amorphous SiO2 with 4.1 OH per nm², tricarbonyl(1,3-cyclohexadiene)ruthenium adsorbed on a full inhibitor layer of (dimethylamino)trimethylsilane (bound by SiMe3(NMe2) + H* → SiC3H9* + C2H7N; 2.8 per nm²), less one molecule per cell,, 1.45 nm² cell by r2SCAN+rVV10 (remark: one patch of a glass that a learned potential made; the slab has a lower form) -> nearest-neighbour distance from the molecule's H to surface O 2.35 Å, elevation of the precursor's Ru above the highest non-hydrogen atom of the undisturbed layer 0.6 Å, q_Bader of the adsorbed molecule -0.01 e